Computed values

HSE run on O-vacancy center (2 adjacent O exchanged for 2 N) near the interface in model 2 of the all-amorphous SiO2-on-InGaZnO4 heterostructure, at a depth of 1.3 Å in amorphous InGaZnO4 from interface 2 (remark: one site in one model) finished: M_tot (spin) for charge state +1 = 1 Bohr magnetons, largest Hirshfeld-projected spin on any one atom, an N atom, charge state +1 = 0.83 Bohr magnetons
HSE run on Ge DB (Ge_2Si back-bonded) near SiO2/relaxed Si0.25Ge0.75(001), located in Si0.25Ge0.75, interface 2 at a distance of 0.5 Å (remark: one site in one model) finished: M_tot (spin) for charge state 0 = 1 Bohr magnetons, nearest-neighbor distance of the Ge atom, to Si, charge state 0 = 2.363 Å, IAO charge of the Ge atom, charge state 0 = -0.06 e, largest Hirshfeld-projected spin on any one atom, an Ge atom, charge state 0 = 0.58 Bohr magnetons